Calculated properties

PET-OMAD-S (machine-learned potential) predicts that PbGe4 in Imm2 has a formation energy per atom of 0.1 eV atom⁻¹.
LDA predicts that ZrNiGe in Pnma (remark: doubtful: it includes the strain energy of another functional's geometry) has a formation energy per atom of -0.9 eV atom⁻¹.